According to PET-OMat-S (machine-learned potential), a neutral vacant N site (VN) (site 2 of 6) in GaAl5N6 [No. 38] (relative to the pure elements, supercell of 48 atoms) has an energy of formation of 4.2 eV.

At the r²SCAN level, Sc2Au3In (10-10) [No. 164] (slab thickness = 8.2 Å) shows a vacuum work function of 3.9 eV.

According to r2SCAN+SOC, Ca5Pd4Ag [No. 123] has a density of electronic states g(E) within roughly 0.2 eV on either side of the Fermi level of 0.315 states/eV per atom.

According to r²SCAN, BaMgAsH (11-20) [No. 156] (slab thickness = 9.0 Å) has a computed minimum direct band gap of 2.225 eV.

At the GGA-PBEsol level, Nb5Ni (010) [No. 65] (slab thickness = 13.2 Å) shows a computed bandgap energy of 0.0 eV.

At the r²SCAN level, SrBeSbH (11-20) [No. 156] (slab thickness = 16.8 Å) shows a valence band maximum below the vacuum level of 4.3 eV.

At the r2SCAN+SOC level, a neutral vacant Ti site (VTi) in MgTi2Pd4Zn [No. 166] (relative to the pure elements, supercell of 32 atoms) shows an energy of formation of 1.9 eV.

According to GGA-PBEsol, Sc6PtTe2 [P-62m] has a formation energy of -0.9 eV per atom.

At the HSE03 level, a Mn-for-Sb substitution (MnSb) in Ag2SnSbTe4 [No. 10] (on 1 of 4 sublattice sites) shows a net spin magnetic moment per cell of 4.396 Bohr magnetons and a largest atomic spin magnetic moment of 4.631 Bohr magnetons.

According to optB88-vdW, a (001) film of Ir2NiGe4 (slab thickness of about 11 Å, indexed in the ordered cell, Ir atoms nearest the surface replaced with Co) has a vacuum work function of 4.6 eV.

At the optPBE-vdW level, Pd8Zn2Sb [No. 12] (remark: doubtful: it includes the strain energy of another functional's geometry) shows a formation energy of -0.3 eV per atom.

According to GGA-PBEsol, Ba8Ca (100) [No. 139] (slab thickness = 12.8 Å) has an E_surf of 0.4 J m-2.